DFT results

Calculations on ThRhAs (space group F-43m) with r²SCAN+rVV10 yield a magnetization M of 0.0 μ_B/atom.
Calculations on Ir6 Ta1 Zn1 (space group Fm-3m) with DFT (PBE) yield a density ρ of 19.62 g/cm3, an energy relative to competing phases of 104 meV per atom, an E_coh of 6.94 eV/atom and a DOS at EF of 0.82 per eV per atom.
With DFT (r2SCAN), we obtain for CsMn4AsS3 (space group Amm2) a site magnetic moment (max.) of 3.91 μ_B, a magnetization of 0.00 T and an energy of the lowest non-ferromagnetic order relative to the ferromagnetic state of -473 meV per magnetic atom.
With DFT (r2SCAN), we obtain for Cs2 Fe2 O3 Se1 (space group R32) a volume per atom of 23 A^3/atom.